Computed values

| formula | symmetry | theory | remark | result |
|---|---|---|---|---|
| film of orthorhombic GeS(100) on tetragonal BiOI(001) | - | r2SCAN+rVV10 | - | work of separation W_sep 0.259 J/m2; shortest interatomic distance across the interface 3.53 Å; potential step due to the interface dipole 0.0864 eV |
| AgCuGa2Se4 | I-4 | r2SCAN | - | B0 64 GPa |
| film of monoclinic Pt5Se4(001) on tetragonal CdZnTe2(100) [zincblende (110)] | - | r2SCAN+rVV10 | - | shortest interatomic distance across the interface 2.68 Å; potential step due to the interface dipole 0.297 eV |
| Re3Ti on amorphous HfO2 | - | r2SCAN | a learned potential made the glass; this method failed a lab check: effective work function on HfO₂ | effective work function (EWF) 3.84 eV |